First-principles data

Within HISS, P_Si associated with H near the interface between SiO2 and Si(001), model 3 (in the silicon, 7.7 Å away from interface 1) (remark: one site in one model; the passivant doesn't stay bonded at the defect; not checked against measurements) is found to have an energy gain on capture of a free H atom (positive if bound) without change of the charge state 0 of 1.60 eV, an E_b vs. free H atom (E_F at Si midgap, positive if bound) of 0.92 eV and a binding energy relative to an isolated H atom with the Fermi level at the Si conduction band minimum (positive = bound) of 1.60 eV.

An In atom (neighbours O at 2.12, 2.12, 2.50, 2.58 and 2.65 Å; H at 2.02 Å; nearest metal Ga at 3.03 Å; 1.86 Å from the defect) with the most spin in its sphere at an O vacancy holding one H (charge 0; as H on metal; the missing O was bonded to 1 In, 1 Ga and 1 Zn; nearest metals In at 1.9 Å, Ga at 1.9 Å, Zn at 2.3 Å, Ga at 3.5 Å and Ga at 3.7 Å) in a-InGaZnO (In:Ga:Zn = 1:4:1) was studied in LAK on r2SCAN geometries (remark: a learned potential made the glass; it may ionize in a larger cell; this form is never the stable one in HSE06), where its N_s↑ − N_s↓ in the atom's PAW sphere equals 0.189 electrons, its p-orbital spin population in the atom's PAW sphere equals 0.040 electrons and its d contribution to the atomic spin moment inside the PAW sphere equals -0.006 electrons.